DFT results

Calculations on Mg2STe (space group P3m1) (-2% uniaxial strain along [0001]) with HSE06 hybrid DFT yield a lattice constant a of 4.315 Å, a lattice constant c of 13.70 Å, a density of 3.131 g/cm³, a mean distance to the nearest neighbour of 2.549 Å, a shortest distance from Mg to its first shell of neighbours of 2.413 Å and a longest distance from Mg to its first shell of neighbours of 2.788 Å. With r2SCAN meta-GGA, we obtain for Ta3WSi2 (space group Fmm2) a density of states within about 0.2 eV of the Fermi level of 0.665 states/eV per atom, a Drude plasma energy (mean over directions) of 3.981 eV and a resistivity times mean free path, ρλ (mean over directions) of 13.16 10⁻¹⁶ Ω m². With HSE12, we obtain for Ag2 Hg1 Si1 Te4 (space group I-42m) a volume of 31.5 Å³/atom. With HSE06 hybrid DFT, we obtain for Cu2 O2 Pb1 S2 Sr1 (space group P3m1) a density of states within about 0.2 eV of the Fermi level of 0.523 states/eV per atom. Calculations on Ca4 Cd1 Sr1 Te6 (space group C2/m) with DFT (PBEsol) (remark: doubtful) yield a mean electron effective mass of 1.03 m_e. With optPBE-vdW, we obtain for ZnPb2SnTe4 (space group P2/m) a volume of 32.4 Å³/atom. Calculations on Ag1 Cu3 Nb6 (space group Amm2) ((010) in-plane biaxial strain of -1.5%) with r2SCAN meta-GGA (remark: without LO-TO splitting) yield a highest zone-center phonon frequency of 258 cm-1. With r2SCAN+rVV10, we obtain for Ta5W (space group P4/mmm) a density of states within about 0.2 eV of the Fermi level of 1.092 states/eV per atom. Calculations on Al1 Cu2 In1 Te4 (space group I-4) with HSE12 yield a hole mass (harmonic mean over directions) of 0.255 m_e, a shear modulus (Hill average) of 23.72 GPa, a Young's modulus (Hill average) of 61.40 GPa, an elastic constant C11 of 69.93 GPa, an elastic constant C12 of 38.75 GPa and an elastic constant C13 of 39.84 GPa. Calculations on Sr2Ca2AsS2Cl (space group Imm2) with DFT (PBEsol) yield a transverse speed of sound in a polycrystal of 3.004 km/s and an elastic Debye temperature of 335.3 K. With AM05, we obtain for Al2 Cu1 Ni1 Ru1 (space group I4mm) (+2.4% strain along [110], no Poisson relaxation) a density of states within about 0.2 eV of the Fermi level of 0.455 states/eV per atom. Calculations on KTlO2 (space group P-3m1) (on the lattice of KInO2) with HSE06 hybrid DFT yield a calculated band gap of 2.42 eV. With DFT (PBEsol), we obtain for Mg1 Pt2 Ti1 (space group P4/mmm) a density of states within about 0.2 eV of the Fermi level of 0.594 states/eV per atom, a spin polarisation near the Fermi level of 0.36 %, a shear modulus (Hill average) of 80.75 GPa, a Young's modulus (Hill average) of 206.9 GPa, an elastic constant C11 of 265.1 GPa and an elastic constant C12 of 90.58 GPa. Calculations on As2 La1 Ru1 (space group R-3m) with optB88-vdW (remark: doubtful: it includes the strain energy of another functional's geometry) yield a formation energy of -0.72 eV/atom. Calculations on Pt2 S5 Se1 V1 (space group P3m1) with LAK (remark: doubtful: it includes the strain energy of another functional's geometry) yield a formation energy of -0.60 eV/atom. With r2SCAN meta-GGA, we obtain for C3 F1 La1 Li1 O9 Y1 (space group P3m1) a static dielectric constant of 15.1.